Calculated properties

HSE06 gives the neutral V$_{\mathrm{Y}}$ defect in Y$_2$HfP$_3$ in P-3m1 (pure-element reservoirs, 24-atom supercell) (remark: doubtful: it includes the strain energy of another functional's geometry) a formation energy of 5.49 eV.